Compound, Space group, Functional, a-axis length [Å], Lattice constant c [Å], D_calc [g/cm³], Mean nearest-neighbour distance [Å], Smallest first-neighbour distance of tantalum [Å], d_max from Ta to its first coordination shell [Å]
Ta₂NiAl₃, "P6₃/mmc, no. 194", DFT-r2SCAN, 5.089, 7.801, 9.521, 2.576, 2.835, 3.125